We ran GFN1-xTB (tight binding) on GeSi2N4 (Cc, #9) (+1% biaxial strain in the (001) plane) (remark: doubtful) and found that its mh* (harmonic average over directions) is 2.337 m_e.